Crystal; Space group; Theory; Result
Ba2YCoO5; P2_1/c; r2SCAN+U; K0 87 GPa
KAc2(IO6)(O2); P2/m; r2SCAN meta-GGA; "5p orbital population per I atom (occupied states) 1.4; iodine 5p band centre (filled states only, valence band top at zero) -6.33 eV; 2p orbital population per O atom (occupied states) 4.7; oxygen 2p band centre (filled states only, valence band top at zero) -2.60 eV"
W2Rh2Pt; C2/c; r2SCAN meta-GGA; "W–Rh nearest-neighbor distance 2.65 angstrom; W–Pt nearest-neighbor distance 2.70 angstrom"
SrEuAg2S2F2; P4mm; HSE06 hybrid DFT; theoretical minimum direct band gap 1.06 eV
B2 TbTl; -; r2SCAN meta-GGA; "interband contribution to ε2 at 3 eV 10; interband contribution to ε2 at 5 eV 8.9"
Mg4Ag2Ga3; C2/m; r2SCAN meta-GGA; "smallest gallium–gallium separation d_min 2.65 angstrom; Mg–Ga nearest-neighbor distance 2.81 angstrom; Ag–Ga nearest-neighbor distance 2.86 angstrom"
C4H4O4; Pc; r2SCAN+rVV10; "second-order elastic constant C11 21.0 GPa; second-order elastic constant C12 5.7 GPa; second-order elastic constant C13 13.5 GPa; second-order elastic constant C22 85.8 GPa; second-order elastic constant C23 13.3 GPa; second-order elastic constant C33 28.2 GPa"
SrZn; Cmcm; r2SCAN meta-GGA; K0 26 GPa
La4CNCl2; P2/m; r2SCAN meta-GGA; "reflectance dip wavelength 510 nm; reflectance at the dip 17 %"
In8SnBi2; Immm; r2SCAN meta-GGA; "CIELAB lightness L* 92; CIELAB a* 1; CIELAB yellow-blue coordinate b* 0.00; chroma in the CIE L*a*b* colour space 1"
HfTi3Ni2; Cmcm; r2SCAN meta-GGA; "modulus of the nickel nuclear quadrupole coupling e²Qq/h 12.2 MHz; highest NQR transition frequency for Ni 6.64 MHz"
CsCaNdBr6; P-31c; r2SCAN+rVV10; "hole effective mass in the ab plane 6.5 mₑ; m*h,∥c 2.9 mₑ"